Computed values

HSE06 hybrid DFT predicts that CsYMo2O8 in P2/c, no. 13 has a calculated electronic band gap of 5.03 eV. r2SCAN+rVV10 gives Cd2ZnS3 in Cc, no. 9 a V/N of 22.9 Å^3/atom. HSE06 (on a learned potential's structures, which DFT didn't relax again where its forces were small, with any size correction from that potential's own relaxations, and in HSE06's lattice) gives monoclinic HfO2 in P21/c (remark: here with no correction for the supercell's size) an E_m(V_O) along the lowest-barrier path (HSE06) of 0.85 eV. HSE06 hybrid DFT predicts that Mg7Ta16VO48 in Fmmm (remark: the magnetic order is undecided) has a net magnetization of 0.04 Bohr magnetons per atom. r2SCAN meta-GGA predicts that the (110) facet of In7Ga24TiN32 in P-43m, no. 215 has a surface energy of 1.74 J/m^2. r2SCAN meta-GGA gives the (111) facet of HfSi26C27 in F-43m, no. 216 (remark: may be polar) a surface energy of 3.71 J/m^2. r2SCAN+U gives Fe13Ti7O30 in P1, no. 1 a site magnetic moment (max.) of 3.90 Bohr magnetons, a magnetisation μ_0M of 0.09 T and an energy of the lowest non-ferromagnetic order relative to the ferromagnetic state of -85 meV per magnetic atom. r2SCAN meta-GGA predicts that Ag24SeS7F8 in R3, no. 146 has a V/N of 17.9 Å^3/atom. the study of adsorption in HSE06 (starting from r2SCAN's structures) predicts that the (100) facet of LiMg6Ga in Amm2, no. 38 (remark: on one of two sides that nearly tie) has a HSE06 adsorption energy of Cl of -1.963 eV. HSE06 hybrid DFT gives Tb(SeO3)I in Pnma, no. 62 (remark: 4f levels left out) a calculated electronic band gap of 4.45 eV. r2SCAN+rVV10 predicts that CuGePSe in Pca2_1, no. 29 has a V/N of 20.0 Å^3/atom. r2SCAN+rVV10 gives the (312) facet of ordered ZnSe0.8S0.2 in I-4, no. 82 a surface energy of 0.58 J/m^2.